Calculated properties

PBE0-D3(BJ) run on gas-phase reaction Si(NMe2)3(OEt) → Si(NMe2)2(OEt) + NMe2 (remark: not checked against measurements) finished: bond-breaking enthalpy at 298 K = 396.4 kJ mol⁻¹, ΔrS(298 K, 1 bar) = 211 J/(mol K)